First-principles data

Q: What does HSE06 ΔSCF on r2SCAN+rVV10 geometries give for a surface O atom (bonded to 2 Al, and to Ti of the adsorbate; level with the adsorbate-free surface's top heavy atom; one of 2 alike) beside the adsorbed product of the step O-H* + O-TiCl3* → (O)2TiCl2* + HCl (earlier: TiCl4 binds at O-H and loses Cl as HCl) on hydroxylated α-Al2O3(0001) slab carrying 15.3 bridging OH groups per square nanometer of surface (coverage 0.73 per nm²) (remark: its lab check passed, but had no case like this; the product may have lower forms)?
A: The core-level O 1s binding energy (from the vacuum level of the adsorbate-free surface, calibrated to one measured line) is 534.28 eV and the core-level O 1s binding-energy shift (relative to the substrate's own line) is 0.13 eV.

Q: What does B3LYP-D4/C-PCM give for the first transition state of Ti-O bond breaking in the wet etching of TiO2 by aqueous HF2⁻ (cluster model Ti(OH)3-OTi(OH)3) (2 further explicit waters, etchant at 1 mol/L, a path on which the metal first binds the new group; at this point: Ti-F forms and H transfer)?
A: The Ti-O distance (bond to the leaving group) is 1.819 Å, the magnitude of the imaginary frequency is 92 cm-1, the Ti-F distance (forming bond) is 2.686 Å and the angle between the forming bond and the bond to the leaving group is 78 degrees.

Task: estimate the DFT (PBEsol) result for the N_S-Nb_Mo complex in molybdenite (MoS2) (P63/mmc) (2H polytype, at the measured lattice, charge -1, Cs symmetry, local vibrational mode: the 2nd highest of 4).
Answer: harmonic wavenumber 571 cm-1

Task: estimate the DFT (r2SCAN) result for an O atom (bonded to 1 In and 2 Zn; 2.78 Å from the defect) at an O vacancy holding one H (charge -1; as H on metal; the missing O was bonded to 2 Ga and 1 Zn; nearest metals Ga at 1.5 Å, Ga at 1.7 Å, Zn at 2.1 Å, Zn at 3.2 Å and Zn at 3.4 Å) in amorphous In-Ga-Zn-O (In:Ga:Zn = 1:1:2) (remark: such values missed their lab check; a learned potential made the glass; metals trap two of the electrons, and in HSE06 such forms are almost never as stable as charge +1).
Answer: quadrupole coupling C_Q of ¹⁷O 3.86 MHz and field-gradient asymmetry η 0.49

Q: What does r2SCAN on HSE06 geometries give for Al on Hf's site next to F on O's site in HfO2 (Pca21) (charge +1, spin 1/2, on the O site with 3 Hf at a mean 2.10 Å, about C1 symmetry, nucleus: F with 2 Hf at 2.10 to 2.24 Å and 1 Al at 2.32 Å, part of the defect, 2.92 Å from the atom with the most spin) (remark: a lower, rearranged state exists; the electron may be partly the host's own)?
A: The net spin on the atom (in its Voronoi cell) is -0.001 electrons.

Task: estimate the r2SCAN+rVV10 result for the ligand transfer F* + SiF3Cl → Cl* + SiF4, which hands Cl to a top Li atom (originally bonded to 5 F) on (100) LiF (1.18 nm² cell) (remark: this method missed its lab check on barriers; a lower path may exist).
Answer: activation barrier (from the adsorbed state) 0.64 eV, transition-state energy (relative to the separated reactants) 0.23 eV, reverse barrier (from the adsorbed products) 0.80 eV and overall barrier (largest rise from any state to a later one, desorption included) 0.64 eV

Task: estimate the ωB97M-V/SMD//B3LYP-D4 result for the aqueous oxidation of the Si-Si bond of Si(SiH3)(SnH3)(OH)-SiH3 (a cluster model of SiGeSn) by H2O2 (3 further explicit waters, etchant at 1 mol/L, multistep oxidation) (remark: this method missed its lab check; the change with temperature is unreliable).
Answer: Gibbs energy barrier at 80 °C (largest rise from the reactants or any minimum reached first) 124.7 kJ/mol and log10 of the Eyring rate per bond in s⁻¹ (80 °C, 1 mol/L of etchant) -5.6

Q: What does ωB97M-V/SMD//B3LYP-D4 with 12 explicit outer waters give for [Pb(H3SiO4)2(H2O)2] in aqueous solution (seesaw, singlet, ligand bound by 2 O, protonated at O ×6; ligand, in any protonation state: silicate)?
A: The total intrinsic atomic orbital charge on the outer waters is 0.09 e.

Q: What does PBEsol on HSE06 geometries give for the As_Si-Ga_Si complex in alpha-quartz SiO2 (P3221) (charge -1, spin 1/2, about C1 symmetry, nucleus: O with 1 Si at 1.62 Å and 1 As at 1.88 Å, 1.88 Å from the atom with the most spin) (remark: this charge is never the stable one)?
A: The isotropic ¹⁷O hyperfine coupling a is -85.8 MHz, the axial ¹⁷O hyperfine coupling b (A∥ = a + 2b) is -40.4 MHz and the net spin on the atom (in its Voronoi cell) is 0.241 electrons.

Task: estimate the binary-encounter-Bethe (BEB) theory on G0W0 levels//ωB97X-D3(BJ) result for gaseous C2H5F (name: fluoroethane) (remark: not checked against measurements).
Answer: total electron-impact ionization cross section at 15 eV 0.278 Å², total electron-impact ionization cross section at 20 eV 1.50 Å², total electron-impact ionization cross section at 30 eV 3.73 Å², total electron-impact ionization cross section at 50 eV 5.88 Å², total electron-impact ionization cross section at 70 eV 6.56 Å² and total electron-impact ionization cross section at 100 eV 6.66 Å²

Q: What does DFT (r2SCAN) give for an O atom (bonded to 3 In and 1 Ga; 3.55 Å from the defect) at an O vacancy (charge 0; the missing O was bonded to 3 In and 1 Ga; nearest metals Ga at 1.6 Å, In at 2.0 Å, In at 2.3 Å, In at 2.7 Å and Ga at 3.4 Å) in amorphous In-Ga oxide (In:Ga = 3:1) (remark: such values missed their lab check; a learned potential made the glass; it may ionize in a larger cell)?
A: The quadrupole coupling C_Q of ¹⁷O is -3.19 MHz and the field-gradient asymmetry η is 0.63.

Q: What does DFT (r2SCAN) give for an O atom (neighbours Ga at 1.80 Å (which has 4 O), Ga at 1.81 Å (4 O); 3.35 Å from the defect) at an O vacancy (charge 0; the missing O was bonded to 3 Ga; nearest metals Ga at 1.5 Å, Ga at 1.7 Å, Ga at 2.4 Å, Ga at 3.1 Å and Ga at 3.4 Å) in non-crystalline Ga-Zn oxide of metal composition Ga:Zn = 5:1 (remark: not checked against measurements; a learned potential made the glass; with the core hole its sign may differ)?
A: The initial-state O 1s binding-energy shift (relative to its element's mean in the defect-free film) is -0.69 eV and the initial-state O 1s binding-energy shift (relative to the same atom without the defect) is -0.67 eV.

Task: estimate the transition-state theory on HSE06-D3(BJ)//r2SCAN+rVV10 result for the reaction H2O(g) → OH* + H* (dissociative adsorption; OH goes to the Ga atom and H to the P atom) at the two atoms of one dimer (bare Ga and bare P) on clean mixed-dimer GaP(001)-2×4 (2.36 nm² cell) (remark: r2SCAN+rVV10 missed its lab check on barriers).
Answer: log10 of the rate of crossing the barrier in s⁻¹ (from the gas at 1 Torr, per free site, 400 °C) 1.3, log10 of the rate of crossing the barrier in s⁻¹ (from the gas at 1 Torr, per free site, 550 °C) 1.6, log10 of the rate of crossing the barrier in s⁻¹ (from the gas at 1 Torr, per free site, 700 °C) 1.8, log10 of the rate constant of crossing the barrier in s⁻¹ (from the adsorbed state, 400 °C) 7.1, log10 of the rate constant of crossing the barrier in s⁻¹ (from the adsorbed state, 550 °C) 7.9 and log10 of the rate constant of crossing the barrier in s⁻¹ (from the adsorbed state, 700 °C) 8.5

Q: What does DFT (r2SCAN) give for an extra La atom in amorphous Ni50Ta50 (relaxed from the largest voids, mean over sites) (remark: a learned potential made the glass)?
A: The Bader charge of La (at the easiest hop's saddle) is 0.77 e, the Bader volume of La (at the easiest hop's saddle) is 19.1 Å³, the magnetic moment of La (at the easiest hop's saddle) is 0 μB and the distance from La to its nearest atom (at the easiest hop's saddle) is 2.45 Å.

Task: estimate the B3LYP-D4/C-PCM with no outer waters result for [Pt(C2O4)2]2- in aqueous media (square planar, singlet, ligand bound by 4 carboxyl O; ligand, in any protonation state: oxalate).
Answer: highest harmonic wavenumber 1721 cm-1

Task: estimate the DFT (r2SCAN) result for a Ga atom (neighbours O at 1.80, 1.83, 1.83 and 1.86 Å; nearest metal Ga at 3.00 Å) in am-Ga2O3 (defect-free, quenched sample 8) (remark: not checked against measurements; a learned potential made the glass).
Answer: initial-state Ga 1s binding-energy shift (relative to its element's mean in the defect-free film) 0.10 eV